Computed values

## Sn₆STe₅ (C2/m, #12)
MACE-MPA-0 (machine-learned potential) results
bulk modulus K: 39 GPa

## NbSi₃C₄ (Cm, #8)
MACE-MPA-0 (machine-learned potential) results
bulk modulus K: 187 GPa

## Ta₆AgAu₃ (Amm2, #38)
EAM (force field) results
remark: doubtful: it relaxed to a cell whose proportions differ from the given one's by over 8%
bulk modulus K: 153 GPa

## BaPb₂MgO (P4/mmm, #123)
WC results
bulk modulus K: 50 GPa

## Pb2SnI6 (R-3m)
rVV10 results
bulk modulus K: 17 GPa

## KLaO₂ (P6₃/mmc, #194)
SevenNet-l3i5 (machine-learned potential) results
bulk modulus K: 67 GPa

## Mn₃ZnO₄ (P4̄3m, #215)
rigid-ion Morse (force field) results
remark: not the ground state
bulk modulus K: 102 GPa

## SrCoO₆Br (P312, #149)
DFT (PBEsol) results
bulk modulus K: 111 GPa

## Ta2Fe2MoNi (C2/m)
EAM (force field) results
bulk modulus K: 202 GPa

## RbSrIrH₆ (F4̄3m, #216)
SevenNet-l3i5 (machine-learned potential) results
bulk modulus K: 36 GPa

## Ir₆Cd₃AlGa₂ (Cmmm, #65)
DFT (PBEsol) results
bulk modulus K: 209 GPa

## NbW₃Ti₂C₃ (P3m1, #156)
DFT (PBEsol) results
bulk modulus K: 259 GPa

## Ge5SSe2Te2 (Cm)
PET-MAD-S 1.6 (machine-learned potential) results
bulk modulus K: 30 GPa

## W₂CSi (Pmm2, #25)
PET-MAD-S 1.6 (machine-learned potential) results
bulk modulus K: 266 GPa

## Tl₂PdHgCl₆ (C2/m, #12)
DFT (LDA) results
bulk modulus K: 39 GPa

## Sc3Ru2Rh (P-3m1)
PET-OMAD-S (machine-learned potential) results
bulk modulus K: 140 GPa